| Formula | Case | Theory | Shortest O–Hf bond length [Å] | Longest O-Hf bond distance [Å] | Oxygen–hafnium bond distance to the adsorbate [Å] |
|---|---|---|---|---|---|
| bare m-HfO2(-111) surface | surface O atom (bonded to 2 Hf, and to Hf of the adsorbate; 0.1 Å above the adsorbate-free surface's top heavy atom) beside intact adsorbed HfI4, adsorbed at an areal density of 0.76/nm² | r²SCAN+rVV10 | 2.18 | 2.19 | 1.98 |